formula, space group, case, theory, "least vertical distance from the electrons' band to the next, near its edge, in HSE06, up to 5 eV [eV]"
gallium phosphate, "P2/c, No. 13", carriers: electrons, hybrid DFT (HSE06), 1.27